{"formula": "oxygen interstitial near the heterointerface of an amorphous Al2O3 film on amorphous InGaZnO4", "case": "1.5 Å into the amorphous InGaZnO4 from interface 2, bonded to 1 In + 2 O at charge +2, bonded to 1 Al + 1 Ga + 1 In + 1 Zn at charge -2, Fermi level at the VBM of amorphous InGaZnO4, against O2 molecules", "xc": "HISS", "remark": "one site in one model; its depth differs with its charge; not checked against measurements", "formation energy (charge -1) [eV]": 3.52}
{"formula": "beryllium", "sg": "P63/mmc, #194", "case": "pure shear stress on the (10-10) plane in the [-12-10] direction", "xc": "DFT-r2SCAN", "strain normal to the plane (at 14.9% shear strain) [%]": 2.9, "strain normal to the plane (at 16.2% shear strain) [%]": 3.4, "strain normal to the plane (at 17.5% shear strain) [%]": 3.8}
{"formula": "wurtzite aluminum nitride", "sg": "P63mc, #186", "case": "lithium replacing aluminum neighboring calcium replacing aluminum, charge 0, spin 1/2, about C1 symmetry, nucleus: Li with 4 N at 1.87 to 2.04 Å, part of the defect, 2.04 Å from the atom with the most spin", "xc": "DD-PBE0 on HSE06 geometries", "remark": "the sign means little, as η is near 1", "quadrupole coupling eQVzz/h of ⁷Li [MHz]": 0.41}
{"formula": "hydroxylated monoclinic HfO2(001), with 7.6 bridging OH per nm²", "case": "band of the antisymmetric Si-C stretch of CH3 bonded to Si (mixed with the rock of CH3 bonded to Si; 2 modes per cell) at the reacting site after the step O-H* + SiMe3(NMe2) → O-SiMe3* + HNMe2, 1.1 nm² cell", "xc": "rev-vdW-DF2", "remark": "the product may have lower forms", "mean length of the stretching bonds [Å]": 1.879}